DFT results

formula, symmetry, case, method, average DOS within approximately ±0.2 eV of the Fermi level [states/eV per atom], Fermi-surface average of v_F [10⁵ m/s], direction-averaged ω_p [eV], ab-plane unscreened plasma frequency [eV], ω_p ∥ c [eV], orientationally averaged ρλ figure of merit [10⁻¹⁶ Ω m²]
fcc La, Fm-3m, +1% biaxial strain in the (001) plane, DFT-PBE, 1.963, 4.016, 5.207, 5.205, 5.212, 8.046